| Crystal | Symmetry | System | Method | Magnetization M [Bohr magnetons per atom] |
|---|---|---|---|---|
| trigonal Fe₂Rh₃Ge | P3̄m1 | lattice fixed to that of Fe₂Co₃Ge | r2SCAN meta-GGA | 1.30 |
| monoclinic MgMnW₂O₈ | P2 | magnetic ordering: 120° spiral | DFT (PBEsol) | 0.00 |